Simulation summary

TiO2 in its rutile form, (111) film strained 25% of the way to the lattice of SnO2, space group C2, the ideal rutile cell's axes a ≤ b, single domain at 0 K and fixed strain | GGA-PBEsol (remark: the same calculation in r2SCAN+rVV10 missed its lab check; its symmetry isn't settled; undoped rutile TiO2 comes out much too soft) | lowest eigenvalue of ε(0): 181 | intermediate principal static dielectric constant: 188 | maximum principal static relative permittivity: 910